DFT results

With DFT (r2SCAN), we obtain for Nb4As3N (C2, No. 5) an average distance from N to its 6 nearest neighbors of 2.468 Å and an average distance from As to its 6 nearest neighbors of 2.579 Å.